First-principles data

scandium copper silicide (ScCuSi) in #62 by DFT-r2SCAN => resistivity times mean free path along worst axis 56.6 ×10⁻¹⁶ Ω m²
NbCo2Ir in Cmcm by DFT-r2SCAN => resistivity times mean free path along worst axis 21.2 ×10⁻¹⁶ Ω m²
magnesium platinum zinc boride (Mg2Pt5ZnB2) in #127 by DFT-r2SCAN => resistivity times mean free path along worst axis 23.6 ×10⁻¹⁶ Ω m²
Mg-Ta-Pd compound MgTa2Pd9 in #123 by DFT-r2SCAN => resistivity times mean free path along worst axis 70.2 ×10⁻¹⁶ Ω m²
barium aluminum germanide (Ba4AlGe3) in #25 by DFT-r2SCAN => resistivity times mean free path along worst axis 481 ×10⁻¹⁶ Ω m², spin polarisation of current 1 %
nickel manganese tin selenide (NiMnSnSe3) in #11 by r2SCAN+rVV10 => resistivity times mean free path along worst axis 134 ×10⁻¹⁶ Ω m², spin polarisation of current 31 %
Zr5Pb3 in P63/mcm by DFT-r2SCAN => resistivity times mean free path along worst axis 38.4 ×10⁻¹⁶ Ω m²
Hf-Zr-In compound HfZrIn2 in #65 by DFT-r2SCAN => resistivity times mean free path along worst axis 16.9 ×10⁻¹⁶ Ω m²